DFT results

PBEsol gives Y3Ru2Ni [P4/mmm, #123] a resistivity times mean free path, ρλ (in the basal plane) of 19.13 10⁻¹⁶ Ω m², a resistivity times mean free path, ρλ (along c) of 12.54 10⁻¹⁶ Ω m², a Poisson's ratio (Hill average) of 0.312, a longitudinal speed of sound in a polycrystal of 4.786 km/s, a transverse speed of sound in a polycrystal of 2.500 km/s and an elastic Debye temperature of 313.2 K.